{"compound": "Cu2MgSnS4", "space_group": "I-42m", "method": "perturbation theory (r2SCAN)", "optical dielectric constant (AMSET input)": 7.7}